DFT results

Crystal; Space group; System; Theory; Result
Mg4SeSTe2; I-4; -; DFT (PBEsol); volume 28 A^3/atom
hexagonal Zr2Ru12Si7; P-6; neutral silicon-site vacancy (3-fold site), 42-atom cell, μ_i = μ_i(pure element); PET-MAD-S 1.6 (machine-learned potential); formation energy E_f 2.2 eV